Calculations on one impact of a neutral 25 eV Ar atom on 4H SiC (0001) slab with one H on every top Si atom (incident along the normal, aimed at a point 0.1 Å from the highest Si atom, on a line that passes 0.10 Å from H 1.5 Å above the top and 0.10 Å from Si at the top, slab at 0 K, depths below the host's highest atom, negative above it) with r²SCAN molecular dynamics (remark: one trajectory, not a mean) yield a kinetic energy (KE) of the substrate atoms at a simulation time of 35.6 fs of 6.55 eV, a kinetic energy (KE) of the substrate atoms at a simulation time of 49.9 fs of 8.09 eV, a kinetic energy (KE) of the substrate atoms at a simulation time of 103.9 fs of 6.99 eV, a kinetic energy (KE) of the substrate atoms at a simulation time of 133.9 fs of 8.45 eV, a kinetic energy (KE) of the substrate atoms at a simulation time of 148.4 fs of 7.79 eV and a kinetic energy (KE) of the substrate atoms at a simulation time of 177 fs of 4.04 eV.